DFT results

Ni3Al (trinickel aluminide) [Pmmn], (001) surface plane, slab thickness = 8.6 Å
functional: HSEsol
density of states within about 0.2 eV of the Fermi level: 0.437 states/eV per atom

PtNi4Cu4 [I4/mmm]
functional: HSE06
remark: doubtful: a missing or small moment may come from starting with too little spin, or none
density of states within about 0.2 eV of the Fermi level: 0.429 states/eV per atom

Br6HOs [C2/m]
functional: LDA
density of states within about 0.4 eV of the Fermi level: 0.741 states/eV per atom
largest spin moment on one atom: 0.000 μB

AlCu10GaHg4 [Cmmm]
functional: r2SCAN
volume: 14.2 Å³/atom